Q: What does r2SCAN molecular dynamics give for the recoil ejection of HfF5 from the surface of a-HfO₂, initially bare, with O swapped for 2 F at 7.5 nm⁻² (HfF₅ kicked as a unit along the outward surface normal, shared ligands included, bound by 2 Hf-F and 4 F-Hf bonds, Hf 1.82 Å below the topmost atom, 1.19 nm² supercell, T = 0 K, one 16.5 eV recoil trajectory) (remark: may be off, as the trajectory didn't conserve energy well; a learned potential made the glass)?
A: The restoring force on HfF₅ at 144.4 fs is 0.84 eV/Å, the restoring force on HfF₅ at 170.65 fs is 0.48 eV/Å, the restoring force on HfF₅ at 196.11 fs is 0.45 eV/Å and the restoring force on HfF₅ at 224.36 fs is 0.45 eV/Å.